Simulation summary

Compound, Space group, Case, Functional, Remark, Result
hexagonal Y2O3, P-3m1, +1.8% shear strain between [0001] and [11-20], DFT-PBEsol, -, ΔE vs. the undeformed cell 1.169 meV/atom; shear stress τ 1.569 GPa
Cd2SiGeP2Bi2, C2, -, PET-OMat-S (machine-learned potential), -, mean atomic volume 28.3 A^3/atom
Cs2MgSnTe4, I-42m, -, DFT-PBEsol, without LO-TO splitting, top zone-centre optical mode 244 cm^-1
Cs4AuCl3, Pm-3m, -, r2SCAN+SOC, -, mean atomic volume 44.0 A^3/atom